[DFT-PBEsol] Mg6SiSnGe (Imm2) (remark: doubtful: it includes the strain energy of another functional's geometry): ΔH_mix relative to Mg₆SiGe₂ (Immm) and Mg₆SiSn₂ (Immm) = 6.349 meV per atom